Q: What does VASP (PBEsol with hybrid band edges) give for 4H-SiC grown at T = 2100 °C with anion share 1 and doped with Al to 10^20.2 cm^-3 (remark: in holes, at the solubility limit)?
A: The log₁₀(doping limit/cm⁻³) is 17.86.

Task: estimate the DFT code (r²SCAN) result for Ge, doped with 10^17.9 cm⁻³ Ga, grown at 750 °C (remark: in holes, at the solubility limit).
Answer: log₁₀(doping limit/cm⁻³) 20.85

Q: What does our DFT code (r²SCAN) give for SnS, doped with 10^19.6 cm⁻³ Li, grown at 450 °C with anion share 1 (remark: in holes, at the solubility limit)?
A: The log₁₀(doping limit/cm⁻³) is 20.45.

Q: What does our DFT code (r²SCAN) give for WSe₂ with Nb impurities at 10^20.6 cm⁻³, grown at 1100 °C under conditions corresponding to 0.66 on a scale from anion-poor (0) to anion-rich (1) (remark: in holes, at the solubility limit)?
A: The log₁₀(doping limit/cm⁻³) is 21.08.

Task: estimate the VASP (PBEsol with hybrid band edges) result for zinc-doped GaAs with a dopant concentration of 10^17.4 cm⁻³, annealed at 400 °C after growth at 700 °C, an anion share of 0.38 and a hydrogen partial pressure of 10^−1 bar (remark: in holes, at the solubility limit).
Answer: log₁₀(doping limit/cm⁻³) 19.50